## unmodified nickel (111), ordered monolayer of the thiol C11H24S (R-SH → RS* + ½ H2, R = undecyl), 1-molecule cell, 3.85 molecules/nm²
BEEF-vdW on rev-vdW-DF2 geometries results
remark: not checked against measurements; uncertain by about 0.2 μB
coating-induced spin moment change of the ferromagnetic slab: -0.4 μB per molecule

## unmodified cobalt (0001), ordered monolayer of the alcohol C12H26O (R-OH → RO* + ½ H2, R = dodecyl), 2-molecule cell, 5.44 molecules/nm²
r2SCAN+rVV10 on rev-vdW-DF2 geometries results
remark: not checked against measurements; uncertain by about 0.2 μB
coating-induced spin moment change of the ferromagnetic slab: 0.3 μB per molecule